Computed values

We ran r2SCAN+rVV10 on the (110) face of Se3SiSn (space group No. 72) and found that its surface energy is 0.16 J m⁻².
When CsFrPtSb2 (space group No. 63) is calculated with r2SCAN+rVV10, the incompressibility is 19 GPa.
When Cs4SiTe4 (space group P-43m) is calculated with r2SCAN+rVV10, the incompressibility is 13 GPa.
When the (201) face of C3Cr2Y2 (space group No. 12) is calculated with DFT (r2SCAN), the WF is 3.22 eV.
When Mo3N5SiSn (space group No. 2) is calculated with PET-MAD, harmonic, on a structure that the potential relaxed and DFT didn't, the minimum optical mode frequency at Γ from a machine-learning force field (MLFF, imaginary modes negative) is 4 cm-1, the ω_max(Γ) (MLIP, no LO-TO splitting) is 963 cm-1, the lowest phonon frequency at cell-doubling wavevectors from a machine-learning potential (negative if imaginary) is 2 cm-1, the imaginary soft-mode frequency from an ML potential (most negative value, 0 if none) is 0 cm-1, the phonon ω_max (MLIP) is 1004 cm-1 and the MLIP-predicted mean phonon wavenumber is 412 cm-1.
When InMgPt (space group No. 194) is calculated with DFT (r2SCAN), the net magnetic moment μ is 0.00 μ_B/atom.
When the (311) face of Al3Pt2Si (space group No. 36) is calculated with DFT (r2SCAN), the surface energy is 1.34 J m⁻².
We ran DFT (r2SCAN) on Ag3HO8Se2 (space group No. 1) and found that its incompressibility is 36 GPa.
When Mg5Se3 (space group No. 139) is calculated with r2SCAN+rVV10, the density is 3.40 g/cm^3, the energy relative to competing phases is 154 meV atom⁻¹, the cohesive energy E_c is 3.10 eV/atom and the total density of states (TDOS) at E_F is 0.26 per eV per atom.
When the (010) face of C5TaTc4WZr4 (space group No. 28) is calculated with DFT (PBEsol), the surface energy is 2.12 J m⁻².
When Al11In6Mn3O36Sc4 (space group No. 150) is calculated with hybrid DFT (HSE06), the theoretical bandgap energy is 2.77 eV.
We ran r2SCAN+rVV10 on BrSV (space group No. 11) and found that its volume per atom is 22.0 Å³/atom.
When the (111) face of CsFeSe2 (space group No. 15) is calculated with r2SCAN+rVV10, the surface energy is 0.37 J m⁻².
We ran r2SCAN+DMFT at 600 K with a fixed double counting on Ti4CN (space group P21/c) and found that its DMFT magnetic-ion character of the band-edge states (lesser of the two edge values, 0 if there is no gap or a broad band defines it) is 0.00 %.
When CaRbS3Sc (space group No. 11) is calculated with r2SCANh, the theoretical direct band gap is 2.89 eV, the density is 3.04 g/cm^3 and the energy relative to competing phases is 36 meV atom⁻¹.
When SrCr2O4 (space group Pmmn) is calculated with hybrid DFT (HSE06), the theoretical direct band gap is 4.83 eV.
When ZrCo2Zn (space group Fm-3m) is calculated with DFT (r2SCAN), the largest atomic magnetic moment is 1.30 μB, the magnetic polarization J is 0.00 T, the modulus of the electron spin polarization P(E_F) is 0.00 % and the lowest energy among non-FM spin configurations, referenced to FM is -106 meV per magnetic atom.
We ran DFT (r2SCAN) on Mo3O5Sr2 (space group No. 139) and found that its formation enthalpy is -2.19 eV/atom.
When the (11-21) face of epsilon-titanium(II) oxide is calculated with DFT (r2SCAN), the surface energy is 2.09 J m⁻².
We ran DFT (r2SCAN) on Ge2IrO6 (space group No. 113) and found that its formation enthalpy is -1.51 eV/atom.
We ran r2SCAN+U on AlWO4 (space group P21/m) and found that its shear modulus G is 65 GPa and its E is 167 GPa.
We ran r2SCAN+rVV10 on Au2O3Sb (space group No. 162) and found that its net magnetic moment μ is 0.00 μ_B/atom.
When ordered Sc0.75Al0.25N (space group No. 166) is calculated with DFT (r2SCAN), the density is 4.27 g/cm^3, the energy relative to competing phases is 110 meV atom⁻¹ and the cohesive energy E_c is 6.29 eV/atom.
When Mo5N3VZr2 (space group No. 123) is calculated with DFT (r2SCAN), the largest atomic magnetic moment is 1.36 μB, the magnetic polarization J is 0.00 T, the modulus of the electron spin polarization P(E_F) is 0.00 % and the lowest energy among non-FM spin configurations, referenced to FM is -36 meV per magnetic atom.
We ran r2SCAN+rVV10 on S5WZr (space group No. 7) and found that its theoretical direct band gap is 1.03 eV.
When F2O4Sc2Zr (space group No. 61) is calculated with r2SCAN+rVV10, the volume per atom is 11.1 Å³/atom.
When ordered Mg0.5Zn0.5Te (space group No. 115) is calculated with hybrid DFT (HSE06), the volume per atom is 31.4 Å³/atom.
When Co3(AsO4)2 (cobaltous arsenate) (space group No. 64) is calculated with r2SCAN+U, the incompressibility is 139 GPa.
When Al2Mg2O5 (space group No. 63) is calculated with DFT (r2SCAN), the volume per atom is 9.3 Å³/atom.
When Ni3Si2Te2 (space group R-3m) (no spin) is calculated with r2SCAN+rVV10, the formation enthalpy is -0.19 eV/atom.
When As2MgSn2 (space group No. 141) is calculated with r2SCAN+rVV10, the volume per atom is 29.0 Å³/atom.
When NO4RuW (space group No. 9) is calculated with r2SCAN+rVV10, the density is 7.65 g/cm^3, the energy relative to competing phases is 182 meV atom⁻¹, the cohesive energy E_c is 5.89 eV/atom and the total density of states (TDOS) at E_F is 0.11 per eV per atom.